Computed values

Formula; Symmetry; Theory; Theoretical band gap [eV]
TiReSeTe3; P3m1; LDA (VWN); 0.0